First-principles data

CoAu2Mo2Te5 (R-3m, No. 166) by r2SCAN+rVV10 (remark: the magnetic order is undecided) => largest local moment 1.66 μB, magnetic polarization J 0.08 T, magnitude of the spin polarisation P at the Fermi energy 40 %